Simulation summary

| Formula | Case | Theory | Remark | Result |
|---|---|---|---|---|
| the reaction N2H4* → NH2NH* + H* on Ir(211) precovered with 9.1 NH per nm² | 1.09 nm² cell | RPBE//rev-vdW-DF2 | the layer rearranges into a higher form than its reference, and a lower one may exist; any barrier to entering the layer is left out | E_TS relative to the gas-phase reactant 1.03 eV |
| Rh(CH2CHCH2)(CO)2_ads → Rh(CH2CHCH2)(CO)_ads + CO_ads on the Rh(111) slab (areal density of preadsorbed CO = 7.9 nm⁻²) | surface cell area 1.01 nm² | RPBE//rev-vdW-DF2 | - | E_TS relative to the gas-phase reactant 0.94 eV; difference in gas-referenced transition-state energy between the covered and clean surfaces (covered − clean) 2.35 eV |